monoclinic K₂EuP₂S₇ (C2); r2SCAN+rVV10; distance between the nearest phosphorus and sulfur atoms 2.00 Å; distance between the nearest europium and sulfur atoms 2.89 Å; distance between the nearest potassium and sulfur atoms 3.16 Å
monoclinic Rb₃Sr₂RhO₆ (C2/m); r2SCAN meta-GGA; distance between the nearest rhodium and oxygen atoms 2.01 Å; distance between the nearest strontium and oxygen atoms 2.49 Å; distance between the nearest rubidium and oxygen atoms 2.76 Å
La2MgRh4Si3 (P-4m2); r2SCAN meta-GGA; distance between the nearest rhodium and silicon atoms 2.43 Å; distance between the nearest magnesium and rhodium atoms 2.56 Å; distance between the nearest lanthanum and rhodium atoms 3.16 Å
tetragonal KNaMgTe₂ (I-4m2); r2SCAN+rVV10; distance between the nearest magnesium and tellurium atoms 2.91 Å; distance between the nearest sodium and tellurium atoms 2.91 Å; distance between the nearest potassium and tellurium atoms 3.90 Å
orthorhombic MgPd₃Ga (Cmcm); r2SCAN meta-GGA; distance between the nearest palladium and gallium atoms 2.57 Å; distance between the nearest magnesium and palladium atoms 2.60 Å
triclinic CaLa₃Ir (P-1); r2SCAN meta-GGA; distance between the nearest lanthanum and iridium atoms 2.77 Å; distance between the nearest calcium and iridium atoms 2.91 Å
rhombohedral BaNi₂Ir (R-3m); r2SCAN meta-GGA; distance between the nearest nickel and iridium atoms 2.44 Å; distance between the nearest barium and nickel atoms 2.93 Å
Na2SnO3 (C2/m); r2SCAN meta-GGA; distance between the nearest tin and oxygen atoms 2.10 Å; distance between the nearest sodium and oxygen atoms 2.28 Å
triclinic Nb₈O₃(PO₄)(P₂O₇)₇ (P1); r2SCAN meta-GGA; distance between the nearest phosphorus and oxygen atoms 1.45 Å; distance between the nearest niobium and oxygen atoms 1.69 Å
hexagonal Pd2Ge (P-62m); r2SCAN meta-GGA; distance between the nearest palladium and germanium atoms 2.47 Å
rhombohedral Na₇PaO₆ (R3); r2SCAN meta-GGA; distance between the nearest protactinium and oxygen atoms 2.19 Å; distance between the nearest sodium and oxygen atoms 2.24 Å
trigonal SrCaN (P3m1); r2SCAN+rVV10; distance between the nearest calcium and nitrogen atoms 2.45 Å; distance between the nearest strontium and nitrogen atoms 2.56 Å